According to LAK on r²SCAN geometries, a Ga atom (bonded to 5 O; 3.13 Å from the defect) at interstitial H (charge -1; as a hydroxyl; nearest metals Ga at 2.4 Å, In at 2.5 Å, In at 2.7 Å, In at 2.7 Å and In at 2.8 Å) in amorphous In-Ga-O with In:Ga = 2:1 (remark: such values missed their lab check; a learned potential made the glass; metals trap two of the electrons, and in HSE06 such forms are almost never as stable as charge +1) has a quadrupole coupling C_Q of ⁷¹Ga of -15.1 MHz. At the LAK on r²SCAN geometries level, a Ga atom (bonded to 4 O; 3.45 Å from the defect) at interstitial H (charge +1; as a hydroxyl; nearest metals Ga at 2.4 Å, Ga at 2.4 Å, Ga at 2.8 Å, Zn at 3.0 Å and Ga at 3.1 Å) in amorphous oxide with a metal composition of In:Ga:Zn = 1:4:1 (remark: such values missed their lab check; a learned potential made the glass) shows a quadrupole coupling C_Q of ⁷¹Ga of 18.6 MHz. At the r2SCAN meta-GGA level, a Ga atom (bonded to 4 O; 3.94 Å from the defect) at an O vacancy (charge +2; the missing O was bonded to 3 In; nearest metals In at 2.3 Å, In at 2.4 Å, In at 2.8 Å, In at 3.6 Å and In at 3.6 Å) in amorphous oxide with a metal composition of In:Ga:Zn = 4:1:1 (remark: such values missed their lab check; a learned potential made the glass; includes a lasting rearrangement of the glass) shows a quadrupole coupling C_Q of ⁷¹Ga of 16.7 MHz and a field-gradient asymmetry η of 0.67. At the LAK on r²SCAN geometries level, a Ga atom (bonded to 4 O; 3.89 Å from the defect) at an O vacancy holding two H (charge 0; as two H on metals; the missing O was bonded to 2 Ga and 1 Zn; nearest metals Ga at 1.7 Å, Zn at 1.8 Å, Ga at 2.1 Å, Ga at 3.0 Å and Ga at 3.3 Å) in amorphous Ga-Zn-O with Ga:Zn = 2:1 (remark: such values missed their lab check; a learned potential made the glass) shows a quadrupole coupling C_Q of ⁷¹Ga of 9.3 MHz.